DFT results

When the reaction Br* + H* → HBr (ligand's removal by adsorbed hydrogen; following HBr → Br* + H*) on bare Ru(0001) (1.01 nm² cell) is calculated with r²SCAN+rVV10 (remark: not checked against measurements), the ΔE_rxn (separated products) is 3.00 eV, the reaction energy to the adsorbed products, before desorption is 2.41 eV and the energy needed to release the adsorbed product into the gas phase is 0.59 eV.
We ran optB88-vdW//rev-vdW-DF2 on Al(CH3)3Cl* → Al(CH3)2Cl* + CH3* on Al/Ir-terminated IrAl(110) (remark: this method puts whole depositions too far uphill) and found that its energy of reaction with all species adsorbed separately is -1.01 eV.
When the reaction MoF6* + H* → MoF5* + HF* on Mo(110) is calculated with r²SCAN+rVV10//rev-vdW-DF2 (remark: this method puts whole depositions too far uphill; an adsorbed state has a lower form, perhaps behind a barrier), the energy of reaction with all species adsorbed separately is -0.05 eV.
When the reaction cyclo[C(CH2CH3)(SiI)CHCHCHCH]* → cyclo[C(CH2CH3)(Si)CHCHCHCH]* + I* on Si-terminated IrSi(011) (axes b < a < c) is calculated with RPBE//rev-vdW-DF2 (remark: not checked against measurements), the energy of reaction with all species adsorbed separately is -0.34 eV.
We ran optB88-vdW//rev-vdW-DF2 on CH3N(C)CH3* dissociation to CH3N(C)CH2* + H* at the (110) surface of tungsten (remark: not checked against measurements) and found that its energy of reaction with all species adsorbed separately is -0.32 eV.
We ran optB88-vdW//rev-vdW-DF2 on the reaction Ti(CH3CH(CH3)O)* → Ti* + CH3CH(CH3)O* on Si-terminated C49-TiSi2(021) (axes a < c < b) (remark: this method puts whole depositions too far uphill) and found that its energy of reaction with all species adsorbed separately is 0.47 eV.
When cyclopentadiene dehydrogenation (CpH* → (Cp)* + H*) on Si-terminated Mo3Si(110) is calculated with optB88-vdW//rev-vdW-DF2 (remark: not checked against measurements), the energy of reaction with all species adsorbed separately is 0.37 eV.
We ran optB88-vdW//r²SCAN+rVV10 on the reaction GeCl4 → GeCl3* + Cl* on amorphous Al2O3 with 7.2 OH per nm² (1.11 nm² cell) (remark: not checked against measurements; a product has no bond to the surface, and might desorb; one patch of a glass that a learned potential made; the slab has a lower form) and found that its reaction energy from the separated reactants to the adsorbed products is -1.09 eV.
When Ti(N(CH3)2)Cl2(ad) → TiCl2(ad) + N(CH3)2(ad) (γ-TiAl(110) slab, Al termination) is calculated with RPBE//rev-vdW-DF2 (remark: this method puts whole depositions too far uphill; may include the slab's own magnetism), the energy of reaction with all species adsorbed separately is 0.21 eV.
When CH3CH* dissociation to CH3C* + H* at the (111) surface of platinum is calculated with optB88-vdW//rev-vdW-DF2 (remark: not checked against measurements), the energy of reaction with all species adsorbed separately is -0.71 eV.
We ran r²SCAN+rVV10//rev-vdW-DF2 on dissociation of adsorbed AlH3F into AlH2F* and H* on Al-terminated Al3Ti(110) (remark: this method puts whole depositions too far uphill) and found that its energy of reaction with all species adsorbed separately is -0.10 eV.
We ran r²SCAN+rVV10 on the reaction O-[C3H9Si]* + WCl5 → O-WCl4* + [C3H9Si]Cl at a full inhibitor layer of (dimethylamino)trimethylsilane (bound by SiMe3(NMe2) + H* → SiC3H9* + C2H7N; 2.8 per nm²), less one molecule per cell, on amorphous SiO2 surface with an OH density of 4.1 nm⁻² (1.45 nm² cell) (remark: not checked against measurements; one patch of a glass that a learned potential made; the slab has a lower form) and found that its reaction energy from the separated reactants to the adsorbed products is -0.52 eV and its E(separated products) − E(separated reactants) is -0.17 eV.
We ran HSE06-D3(BJ)//r²SCAN+rVV10 on the reaction O-H* + HfCp(NMe2)3 → O-Hf(NMe2)3* + CpH (HfCp(NMe2)3 = (cyclopentadienyl)tris(dimethylamido)hafnium) on (0001) surface of β-Si3N4 with 6.0 OH and 6.0 NH groups per square nanometre (1.50 nm² cell) (remark: not checked against measurements; the gaseous product is hardly bound there; the slab has a lower form) and found that its reaction energy from the separated reactants to the adsorbed products is -0.18 eV.
When CH2CH2CHC* dissociation to CHCH2CHC* + H* at the (211) surface of rhodium is calculated with rev-vdW-DF2 (remark: not checked against measurements), the energy of reaction with all species adsorbed separately is -0.15 eV.
When the reaction SiI2CH2CHCH2* → CH2CHCH2* + SiI2* on Ni/Si-terminated NiSi(111) is calculated with r²SCAN+rVV10//rev-vdW-DF2 (remark: not checked against measurements; the surface itself rearranges; a bond is so stretched that an adsorbate may be little more than its pieces), the energy of reaction with all species adsorbed separately is -0.71 eV.
When the reaction Si-H + H2 → Si-H + H2 of one molecule with one Si-H bond in hydrogenated amorphous silicon, with 10% H (modelled as H12Si108) (at one 1.5 Å bond picked for a low product, with the attacked Si bonded to 1 H and 3 Si, and the leaving H to 1 Si) is calculated with r²SCAN on r²SCAN+rVV10 geometries (remark: the same calculation in r2SCAN+rVV10 missed its lab check on reaction energies; a learned potential made the glass; some cells of the glass have a lower form; an exchange, so it measures only a rearrangement of the glass; counted from a lower form of the glass), the reaction energy (relative to the gas-phase molecule and pristine glass, by-product in the gas phase, negative if exothermic) is 0.00 eV.
We ran HSE06-D3(BJ)//r²SCAN+rVV10 with a ωB97M-V cluster correction on the etch step (*Ge)SiF3 + *Ge-F → *Ge + *Ge + SiF4(g) (SiF4 leaving, with a neighbour's F; once the site has reacted with 2 F2; Ge in place of three of the site's Si neighbours) on mono-F-terminated Si(100)-(2×1) (one F bonded to each dimer atom) (1.18 nm² cell) (remark: not checked against measurements) and found that its reaction energy to the adsorbed products, before desorption is -0.29 eV.
When Al(C2H5)Cl2* → AlCl2* + C2H5* on Al-terminated θ-CuAl2(001) is calculated with RPBE//rev-vdW-DF2 (remark: this method puts whole depositions too far uphill), the energy of reaction with all species adsorbed separately is 0.05 eV.
When the reaction Sc(acac)2* + H* → Sc(acac)* + Hacac* on Al/Sc-terminated Al3Sc(111) (Hacac: acetylacetone (enol), acac: acetylacetonate) is calculated with RPBE//rev-vdW-DF2 (remark: this method puts whole depositions too far uphill), the energy of reaction with all species adsorbed separately is 0.90 eV.
When the decomposition of surface-bound CH3CH2OH to surface-bound CH3CHOH and H on Ir(111) with 11.6 coadsorbed F atoms per nm² (1.03 nm² cell) is calculated with rev-vdW-DF2 (remark: not checked against measurements), the energy of reaction with all species adsorbed separately is -0.08 eV.
When the reaction O-H* + Ru(EtCp)2 → O-Ru(EtCp)* + EtCpH (Ru(EtCp)2 = bis(ethylcyclopentadienyl)ruthenium) at a full inhibitor layer of trimethoxy(propyl)silane (bound by Si(nPr)(OMe)3 + H* → SiC5H13O2* + CH4O; 1.8 per nm²) on TiN(111) terminated by a full O overlayer where the next N plane would sit, with one H per three O (1.62 nm² cell) is calculated with rev-vdW-DF2//r²SCAN+rVV10 (remark: not checked against measurements), the E(separated products) − E(separated reactants) is 1.86 eV.
When the reaction N-H* + SiMe3(NMe2) → N-SiMe3* + HNMe2 (SiMe3(NMe2) = (dimethylamino)trimethylsilane) on NH2/OH/NH-terminated amorphous Si2N2O (1.7, 3.4 and 3.4 groups/nm², respectively) (1.18 nm² cell) is calculated with r²SCAN+rVV10 (remark: not checked against measurements; its edge-sharing tetrahedra may be unusually reactive; one patch of a glass that a learned potential made; the slab has a lower form), the reaction energy from the separated reactants to the adsorbed products is -0.78 eV, the E(separated products) − E(separated reactants) is -0.44 eV and the energy cost of desorbing the volatile by-product is 0.34 eV.
We ran r²SCAN+rVV10//rev-vdW-DF2 on the reaction Ni(tmeda)Cl2* → Ni(CH3N(CH3)CH2CHN(CH3)CH3)Cl2* + H* on Ni-terminated δ-Ni2Si(100) (axes b < a < c) (tmeda: tetramethylethylenediamine) (remark: this method puts whole depositions too far uphill; may be bound too weakly, as this method favours another spin) and found that its energy of reaction with all species adsorbed separately is -0.89 eV.
We ran ωB97M-V//r²SCAN+rVV10 on the ligand transfer F* + GeCl4 → Cl* + GeFCl3, which hands Cl to a top Hf atom (originally bonded to 5 F and 3 O) on fluorinated (-111) facet of m-HfO2 carrying 18.3 F per square nanometre (1.31 nm² cell) (remark: not checked against measurements; other bonds change too; the product has a lower form; the starting site has a lower form; the surface is metastable, as it has a lower form) and found that its energy of reaction between the separated reactants and the separated products is 1.32 eV and its energy of the desorbed gaseous product relative to its adsorbed state is 1.25 eV.
We ran rev-vdW-DF2 on the AlH(CH3)2Cl + Rh(CO)2 → Al(CH3)2Cl + RhH(CO)2 reaction with all species adsorbed on Al/Rh-terminated RhAl(110) (remark: this method puts whole depositions too far uphill; a bond is so stretched that an adsorbate may be little more than its pieces) and found that its energy of reaction with all species adsorbed separately is 0.43 eV.
When the reaction CN* → C* + N* on Si-terminated CoSi2(111) is calculated with rev-vdW-DF2 (remark: not checked against measurements; the surface itself rearranges), the energy of reaction with all species adsorbed separately is 1.56 eV.
When the reaction Al(CH3CH(CH2)CH3)2* → Al(CH3CH(CH2)CH3)* + CH3CH(CH2)CH3* on Al-terminated Al3Ta(110) is calculated with r²SCAN+rVV10//rev-vdW-DF2 (remark: this method puts whole depositions too far uphill), the energy of reaction with all species adsorbed separately is 0.28 eV.
When CF2C(O)O* dissociation to CFC(O)O* + F* at the (111) surface of copper is calculated with rev-vdW-DF2 (remark: not checked against measurements), the energy of reaction with all species adsorbed separately is 0.12 eV.
When the reaction [C2H3O2]* + Ru(tmm)(CO)3 → [C2H3O2]Ru(tmm)(CO)2* + CO (Ru(tmm)(CO)3 = tricarbonyl(trimethylenemethane)ruthenium) at a full inhibitor layer of acetic acid (bound by AcOH + OH* → C2H3O2* + H2O; 4.1 per nm²) on amorphous MoO3 with 4.1 OH per nm² (a model of molybdenum's native oxide) (1.46 nm² cell) is calculated with HSE06-D3(BJ)//r²SCAN+rVV10 (remark: not checked against measurements; a structure isn't fully relaxed; one patch of a glass that a learned potential made; the reference layer relaxed to a lower form), the reaction energy from the separated reactants to the adsorbed products is 0.76 eV and the E(separated products) − E(separated reactants) is 1.00 eV.
We ran rev-vdW-DF2//r²SCAN+rVV10 on the reaction Br* + H* → HBr(g) (recombinative desorption) at two bonded surface atoms (Si-Br and Ge-H) on otherwise H-covered Si(110) (1.25 nm² cell) (remark: not checked against measurements) and found that its ΔE_rxn (separated products) is 2.40 eV, its reaction energy to the adsorbed products, before desorption is 2.09 eV and its energy needed to release the adsorbed product into the gas phase is 0.31 eV.
We ran RPBE//r²SCAN+rVV10 on the reaction Ge (adatom) + In (top layer) → Ge (top layer) + In (adatom) (an adatom's exchange into the top layer) on adsorbate-free InN(10-10) (1.61 nm² cell) (remark: not checked against measurements) and found that its ΔE_rxn is -1.12 eV.